abstraction reaction SnCl2 + SiCl3 → SnCl + SiCl4 in the gas phase / transition-state theory with Eckart tunneling on CCSD(T)//ωB97X-D3(BJ) (remark: this method's rates of abstraction were about tenfold off measurements; overstated, as the saddle lies below the reactants; its basis overbinds saddles with such heavy atoms, so the barrier is probably too low) / log10 of the rate constant in cm³ molecule⁻¹ s⁻¹ (100 °C, high-pressure limit): -12.1 / log10 of the rate constant in cm³ molecule⁻¹ s⁻¹ (200 °C, high-pressure limit): -12.7 / log10 of the rate constant in cm³ molecule⁻¹ s⁻¹ (300 °C, high-pressure limit): -13.2 / log10 of the rate constant in cm³ molecule⁻¹ s⁻¹ (400 °C, high-pressure limit): -13.4
unmodified cobalt (0001), ordered monolayer of the alkyne C12H5F17 (R-C≡CH → RCC* + ½ H2, R = 1H,1H,2H,2H-perfluorodecyl), 3.81 molecules per nm², 2 per cell / BEEF-vdW on rev-vdW-DF2 geometries (remark: not checked against measurements) / reaction energy per molecule (from the uncoated surface and the gas, negative if favourable): -2.16 eV / work function of the uncoated surface: 5.14 eV
Si(100)-(2×1), with one H on each dimer atom, reaction Si-H* + GaMe3 → Si-Me* + GaHMe2 (ligand's swap with surface hydrogen), 1.18 nm² cell / r2SCAN+rVV10 (remark: not checked against measurements) / adsorption energy before reaction (negative if bound): -0.46 eV / reaction energy (from the separated reactants to the separated products): -0.08 eV / reaction energy (from the separated reactants to the separated products, at the best site found): -0.14 eV / reaction energy (from the separated reactants to the adsorbed products, before desorption): -0.52 eV / desorption energy of the gaseous product: 0.44 eV
interstitial H near the interface of orthorhombic HfO2(100) on amorphous SiO2, 0.9 Å into the amorphous SiO2 from interface 1, bonded to 1 O at charge +1, bonded to 1 Si at charge -1 / HISS (remark: one site in one model; a metastable level in HSE06; the H stays a proton, with its electrons on the stack's own atoms; the same calculation in HSE06 missed its lab check) / transition level above valence band of orthorhombic HfO2 (+1/0): 6.54 eV / transition level above valence band of orthorhombic HfO2 (0/-1): 2.87 eV
CaF2(111), reaction Ca* + 2 F* + Ga(NMe2)3(g) → Ca vacancy + CaF(NMe2)(g) + GaF(NMe2)2(g) at a top Ca atom (originally bonded to 7 F), 1.52 nm² cell / r2SCAN+rVV10 (remark: this method missed its lab check on which materials etch) / overall reaction energy per atom removed: 7.47 eV
amorphous In-Ga-Zn oxide (In:Ga:Zn = 3:1:1), O atom (neighbours In at 2.12 Å (which has 4 O), In at 2.13 Å (4 O), In at 2.28 Å (6 O), In at 2.40 Å (6 O); 2.31 Å from the defect) at an O vacancy (charge +2; the missing O was bonded to 2 In and 2 Zn; nearest metals Zn at 2.1 Å, In at 2.2 Å, In at 2.4 Å, Zn at 3.1 Å and In at 3.8 Å) / LAK ΔSCF on r2SCAN geometries (remark: not checked against measurements; a learned potential made the glass; without the cell's charged background, about 0.2 eV higher per unit of positive charge) / core-level O 1s binding-energy shift (relative to its element's mean in the defect-free film): 0.86 eV
Ge(100)-(2×1):H,OH (one of each per dimer, OH at the same end of every dimer in a row), band of the rock of CH3 bonded to C (mixed with the rock of CH3 bonded to N; C-C stretch of CH3 bonded to C; the higher in wavenumber of 2 such; 4 modes per cell) at the reacting site after the step O-H* + Hf(NEtMe)4 → O-Hf(NEtMe)3* + HNEtMe, 1.3 nm² cell / PBEsol (remark: not checked against measurements; the product may have lower forms; rough, from few k-points) / infrared intensity (per cell, summed over both in-plane directions): 29 km/mol
polar orthorhombic HfO2 in Pca2_1, complex of a carbon atom occupying an oxygen lattice site and a titanium atom occupying a hafnium lattice site, charge +1, spin 1/2, on the O site with 3 Hf at a mean 2.10 Å, about C1 symmetry, nucleus: Hf with 7 O at 2.04 to 2.42 Å, 3.23 Å from the atom with the most spin / PBEsol on HSE06 geometries (remark: hardly checked against measurements for such a metal; this charge is never the stable one; the electron may be partly the host's own; the isotropic part lacks core polarization) / isotropic ¹⁷⁷Hf hyperfine coupling a: 27.8 MHz / axial ¹⁷⁷Hf hyperfine coupling b (A∥ = a + 2b): 1.66 MHz
HCOOH* → CHOH* + O* on Mo(321) already carrying 9.0 × 10¹⁴ CO/cm², 1.11 nm² cell / RPBE//rev-vdW-DF2 (remark: the layer rearranges into a higher form than its reference, and a lower one may exist; the layer has a lower arrangement that the search missed; the barrier may be too high, as the path starts above the reactants' lowest state; the search may have missed a lower arrangement of the layer) / reverse activation barrier from the separately adsorbed products: 0.29 eV
Ga-doped tetragonal (P42/nmc) ZrO2 with Ga on 6.25% of cation sites and compensating vacancies on 1.56% of O sites, clamped to the polar phase's (001) plane at -2% biaxial strain, in its own lowest orientation, one quasi-random Zr30Ga2O63 cell / r2SCAN+rVV10 (remark: this method missed its lab check) / energy relative to the polar Pca21 film: -13.6 meV per formula unit
Ru in P6_3/mmc, pair of substitutional Ti and S atoms on the Ru sublattice, 96-site supercell, 2.60 Å apart, on lattice sites 2.71 Å apart, sharing 2 host neighbours / r2SCAN (remark: this method missed its lab check on indium's pairs in Cu and Ag) / binding energy (positive if they attract): 0.199 eV
O at the bcc W Σ9 (221)[1-10] symmetric tilt GB, one solute atom per 0.90 nm² / r2SCAN (remark: this method missed its lab check) / segregation energy from an interstitial site in bulk W (negative if bound) (most stable site): -3.54 eV